Within PET-OMAD-S (machine-learned potential), orthorhombic HfTiTa$_2$Si$_2$ (Fmm2) is found to have an enthalpy of mixing ΔH$_{mix}$ from the I4/mmm end members TiTaSi and HfTaSi of 9.337 meV/atom.